Calculated properties

According to DFT (PBEsol), ordered Ba0.5Ca0.5Y2 in P4/mmm has a compression modulus of 27 GPa.
At the DFT (PBEsol) level, SnHfSi2O8 in P2/m shows a compression modulus of 250 GPa.
According to PET-OMAD-S (machine-learned potential), B2NP in Pmc2_1 has a compression modulus of 221 GPa.
According to PET-OMat-S+D3(BJ) (machine-learned potential), GaPSiSe in P3m1 has a compression modulus of 38 GPa.